Calculated properties

When GdLuO3 in R3c is calculated with DFT (r2SCAN), the V/N is 14 Å^3/atom.